Crystal	Space group	Theory	Result
TlErSe₂	R3̄m	r2SCAN+rVV10	Tl 6s orbital occupancy per atom 1.9; centroid of the occupied Tl 6s PDOS (E_VBM = 0) -5.05 eV; Tl 6p orbital occupancy per atom 0.9; Er 5d orbital occupancy per atom 1.8; Se 4p orbital occupancy per atom 4.6; centroid of the occupied Se 4p PDOS (E_VBM = 0) -2.79 eV
C13H21BrN2O	P-1	r2SCAN+rVV10	average Bader volume per C atom 9.5 Å³; average Bader volume per H atom 6.1 Å³; average Bader volume per O atom 19.8 Å³; average Bader volume per N atom 11.0 Å³; average Bader volume per Br atom 41.7 Å³
Rb2YAcO4	P2/m	r2SCAN with spin–orbit coupling	hole-band spin splitting 0.00 meV; valence-band spin-splitting coefficient α 0.00 eV Å; CB spin splitting 0.00 meV; linear spin-splitting coefficient of the conduction band 0.00 eV Å
Ba₂SrMg₂	Cmmm	DFT-r2SCAN	formation energy per atom -0.01 eV/atom
Rh₉Ir₂Cu	P4/mmm	DFT-r2SCAN	density of states at the Fermi level with spin-orbit coupling 1.14 per eV per atom; cohesive energy including spin-orbit coupling 5.32 eV/atom
ErYCu₂O₄	P3̄m1	DFT-r2SCAN	formation energy per atom -2.62 eV/atom
SrMoF₅	C2/c	r2SCAN+U	band-gap shift per unit pressure 23.3 meV/GPa; calculated hydrostatic deformation potential of the gap (dE_g/dlnV) -1.54 eV; calculated rate of change of the minimum vertical gap with the natural logarithm of volume -1.54 eV; volume dependence of the magnetic moment, ∂ln m/∂ln V 0.05; modulus of hydrostatic compression 66.0 GPa
KAg₂HfCl₈	P1̄	r2SCAN+rVV10	Hf-site Vzz -9.47 ×10²¹ V/m²; (Vxx − Vyy)/Vzz at the Hf site 0.36; modulus of the hafnium nuclear quadrupole coupling e²Qq/h 772 MHz; highest Hf NQR frequency 163 MHz
Pr₅Ru₃Al₂	I2₁3	DFT-r2SCAN	modulus of the aluminum nuclear quadrupole coupling e²Qq/h 10.4 MHz; highest Al NQR frequency 3.12 MHz
K₃Cd₂Cl₂F₅	I4/mmm	DFT-r2SCAN	electron effective mass mn* (density of states) 0.51 m0; effective conduction band density of states (300 K) 9e+18 per cm³; E_CB2 − E_CB1 1.35 eV; hole effective mass mp* 3.5 m0; density-of-states mass md* for holes 10 m0; effective DOS Nv (T = 300 K) 8.4e+20 per cm³
Sr₂Pt₄Ge₃P	P4̄m2	DFT-r2SCAN	Fermi-level DOS projected onto Sr 4d orbitals (per eV per Sr atom) 0.36; Fermi-level DOS projected onto Pt 5d orbitals (per eV per Pt atom) 0.35; Fermi-level DOS projected onto Ge 4s orbitals (per eV per Ge atom) 0.064; Fermi-level DOS projected onto Ge 4p orbitals (per eV per Ge atom) 0.49; Fermi-level DOS projected onto P 3p orbitals (per eV per P atom) 0.25
MgNi₃Al₉	C2/m	DFT-r2SCAN	volume per atom 14.5 A^3/atom